First-principles data

## HfPd7 (space group #225), external pressure of 3 GPa
GGA-PBEsol results
DOS near EF (about ±0.2 eV): 0.887 states/eV per atom

## V7Rh (space group #139), ε_biax = -2% in the (001) plane
LDA results
remark: doubtful: the average over energy may be far from the value at the Fermi level itself, and can even change the other way
DOS near EF (about ±0.2 eV): 0.853 states/eV per atom

## RhPt2AlGa (space group #65), ε_biax = -1.2% in the (100) plane
GGA-PBEsol results
DOS near EF (about ±0.2 eV): 0.252 states/eV per atom
strain energy: 3.853 meV per atom
mean in-plane stress σ∥ (positive = tensile): -3.274 GPa

## UPtGa5 (space group #123)
r²SCAN results
DOS near EF (about ±0.2 eV): 0.780 states/eV per atom
spin polarisation of the electronic states near the Fermi level: 59.17 %

## NiCu6Al (space group #123)
PBEsol+SOC results
DOS near EF (about ±0.2 eV): 0.418 states/eV per atom

## Mn5Pt (space group #189), in the Mn5Ni lattice
TPSS results
DOS near EF (about ±0.2 eV): 1.142 states/eV per atom

## Cu2FeAlO4 (space group #164)
LDA results
DOS near EF (about ±0.2 eV): 0.462 states/eV per atom
spin polarisation of the electronic states near the Fermi level: -93.91 %
max. atomic spin moment ms: 1.012 μB

## Cu4Rh (space group I4/m)
LDA results
DOS near EF (about ±0.2 eV): 0.500 states/eV per atom